1. Mg1 O3 Sn1 in P21/m, #11, -2.4% [010] uniaxial strain: DSH computed band gap 6.02 eV; vs experiment: Mg1 O3 Sn1 (phase not stated): optical gap 3.38 eV (film, direct allowed, spray-deposited from 1:1 Mg:Sn solution, annealed at 500 C, Tauc plot)
2. As1 O2 S1 Y1 in P3m1, #156: PBEsol computed band gap 2.03 eV